First-principles data

1. KAlC2O6 in R-3, neutral Al vacancy, 40-atom cell, from the pure elements: MACE-MPA-0+D3(BJ) (machine-learned potential) formation energy E_f 10.8 eV
2. tetragonal Li₂VF₆ in #136, neutral point defect Vac_Li, 36-atom cell: HSE06 total magnetization of the cell 3 Bohr magnetons, maximum site-projected spin moment 0.968 Bohr magnetons
3. Zn2SeTe in Cm, (010) surface, 6.2 Å film: HSE06 VBM depth below vacuum 6.0 eV
4. Ni3Fe in R-3m, (11-20) surface, 7.4 Å film: HSE12s (remark: doubtful: the run may have ended in a false, metastable or unconverged electronic or spin state) work function Φ 4.1 eV